Calculations on MoSe4V in Cmmm, No. 65 with LDA yield a DOS within ~0.2 eV of EF of 0.918 states/eV per atom, a spin polarization near EF of 8.82 % and a largest local spin magnetic moment μ_spin of 0.283 μB.

With rSCAN, we obtain for face-centered tetragonal In (+3.6% biaxial strain in the (001) plane) a DOS within ~0.2 eV of EF of 0.479 states/eV per atom and an average electron speed at the Fermi level of 14.56 10⁵ m/s.